OH-terminated amorphous InGaZnO4 (6.9 OH nm⁻²), band of the Mo-Cl stretch of Cl bonded to Mo (mixed with the In-O stretch of OH bonded to Ga and In; one mode per cell) at the reacting site before the step O-H* + O-MoO2Cl* → (O)2MoO2* + HCl (earlier: MoO2Cl2 binds at O-H and loses Cl as HCl), computational cell 1.2 nm² in area by DFT (PBEsol) (remark: not checked against measurements; one small patch, and a learned potential made the glass; less sure, as it couples to atoms that were held) -> IR band intensity per simulation cell (electric field along the surface normal) 2.9 km/mol
SiO2(101) (α-cristobalite, 4.9 single silanols/nm²), band of the bend of CH bonded to two C and Ru (mixed with the C-C stretch of CH bonded to two C and Ru; the 4th highest in wavenumber of 5 such; 2 modes per cell) at the reacting site before the step O-Ru(C5H5)* + H2O + H2O → O-Ru(OH)* + CpH + H2O (earlier: RuCp2 binds at O-H and loses Cp as CpH), computational cell 1.6 nm² in area by DFT (PBEsol) (remark: not checked against measurements; rough, from few k-points) -> in-plane infrared intensity Ix + Iy per cell 41 km/mol
clean Ru(0001), band of the scissor of CH2 bonded to C and three Ru (one mode per cell) at the reacting site before the step Et* → CH2=CH2* + H* (earlier: Et is adsorbed alone), computational cell 1.0 nm² in area by r²SCAN+rVV10 (remark: not checked against measurements) -> IR band intensity per simulation cell (electric field along the surface normal) 0.0 km/mol
clean Ir(111), band of the skeletal bend at CH bonded to two C and Ir (mixed with the C-C stretch of CH3 bonded to C; the lower in wavenumber of 2 such; one mode per cell) at the reacting site after the step Pt(MeCp)Me3 → Pt(MeCp)Me2* + Me*, computational cell 1.0 nm² in area by r²SCAN+rVV10 (remark: not checked against measurements; other bonds also changed, which the equation doesn't show; the product may have lower forms) -> IR band intensity per simulation cell (electric field along the surface normal) 0.0 km/mol
OH-terminated amorphous HfO2 (6.7 OH nm⁻²), band of the O-H stretch of weakly hydrogen-bonded OH bonded to two Hf (the lower in wavenumber of 2 such; one mode per cell) at the reacting site before the step O-HfCl3* + H2O → O-HfCl2(OH)* + HCl (earlier: HfCl4 binds at O-H and loses Cl as HCl), computational cell 1.2 nm² in area by DFT (PBEsol) (remark: not checked against measurements; one small patch, and a learned potential made the glass) -> IR band intensity per simulation cell (electric field along the surface normal) 110 km/mol
(2×1) reconstruction of clean Si(001), band of the Ge-Si stretch of SiH2 bonded to C and Ge (one mode per cell) at the reacting site after the step SiH3CH3(g) → SiH2CH3* + H* (at neighbouring atoms of two dimers in one row (bare Ge and bare Ge)), computational cell 2.4 nm² in area by r²SCAN+rVV10 (remark: not checked against measurements; the product may have lower forms) -> IR band intensity per simulation cell (electric field along the surface normal) 0.3 km/mol
bare Mo(110), band of the C-C stretch of CH bonded to two C, Mo and Pt (mixed with the bend of CH bonded to two C and three Mo; skeletal bend at CH bonded to two C and three Mo; the lower in wavenumber of 2 such; one mode per cell) at the reacting site after the step Pt(MeCp)Me3 → Pt(MeCp)Me2* + Me*, 1.1 nm² cell by rev-vdW-DF2 (remark: not checked against measurements; other bonds also changed, which the equation doesn't show; the product may have lower forms) -> IR band intensity per simulation cell (electric field along the surface normal) 1.3 km/mol
β-Si3N4(0001) covered with NH2 (6.0 nm⁻²) and NH (6.0 nm⁻²), band of the antisymmetric N-C stretch of CH3 bonded to N (2 modes per cell) at the reacting site before the step N-Hf(NH2)(NMe2)2* + NH3 → N-Hf(NH2)2(NMe2)* + HNMe2 (earlier: Hf(NMe2)4 binds at N-H and loses NMe2 as HNMe2, then NH3 replaces the grafted group's NMe2 with NH2, releasing HNMe2), computational cell 1.5 nm² in area by DFT (PBEsol) (remark: not checked against measurements; rough, from few k-points) -> in-plane infrared intensity Ix + Iy per cell 90 km/mol
(10-10) surface of AlN with one NH2 group bonded to each outermost aluminum and one hydrogen atom to each outermost nitrogen, band of the torsion of NH2 bonded to Al (mixed with the wag of NH2 bonded to Al; rock of NH2 bonded to Al; one mode per cell) at the reacting site before the step N-H* + HfCl4 → N-HfCl3* + HCl, computational cell 0.9 nm² in area by DFT (PBEsol) (remark: not checked against measurements; less sure, as it couples to atoms that were held; rough, from few k-points) -> in-plane infrared intensity Ix + Iy per cell 330 km/mol
4H-SiC(0001) passivated with one OH group per surface silicon, band of the rock of CH3 bonded to Si (mixed with the antisymmetric Si-C stretch of CH3 bonded to Si; Si-C stretch of CH3 bonded to Si; the 3rd highest in wavenumber of 3 such; 2 modes per cell) at the reacting site after the step O-H* + SiMe3(NMe2) → O-SiMe3* + HNMe2, computational cell 1.0 nm² in area by DFT (PBEsol) (remark: not checked against measurements; an idealized termination; the product may have lower forms; rough, from few k-points) -> in-plane infrared intensity Ix + Iy per cell 0.9 km/mol
hydroxylated α-Al2O3(0001), with 15.3 bridging OH per nm², band of the bend of OH bonded to two Al (the highest in wavenumber of 3 such; one mode per cell) at the reacting site after the step O-SiMe3* + TiCl4 → O-TiCl3* + SiMe3Cl (earlier: SiMe3(NMe2) binds at O-H and loses NMe2 as HNMe2), 1.4 nm² cell by DFT (PBEsol) (remark: not checked against measurements; the product may have lower forms; rough, from few k-points) -> in-plane infrared intensity Ix + Iy per cell 280 km/mol
clean Al(111), band of the C-O stretch of CO bonded to Al (mixed with the C-O stretch of CO bonded to Ru; one mode per cell) at the reacting site after the step Ru(dmbd)(CO)3 → Ru(dmbd)(CO)2* + CO* (dmbd = 2,3-dimethylbutadiene), computational cell 1.1 nm² in area by r²SCAN+rVV10 (remark: not checked against measurements; the product may have lower forms) -> IR band intensity per simulation cell (electric field along the surface normal) 7.5 km/mol
clean Rh(111), band of the wag of CH2 bonded to C and two Rh (one mode per cell) at the reacting site before the step Et* + H* → C2H6 (earlier: C2H6 dissociates at a bond to H), computational cell 1.0 nm² in area by r²SCAN+rVV10 (remark: not checked against measurements) -> IR band intensity per simulation cell (electric field along the surface normal) 2.7 km/mol
otherwise H-covered Ge(001)-2×1, band of the bend of GeH bonded to two Ge (the lower in wavenumber of 2 such; one mode per cell) at the reacting site after the step GeH3* → GeH* + H2(g) (at the two atoms of one dimer (Ge-GeH3 and Ge-H)), 2.6 nm² cell by r²SCAN+rVV10 (remark: not checked against measurements; the product may have lower forms) -> IR band intensity per simulation cell (electric field along the surface normal) 0.2 km/mol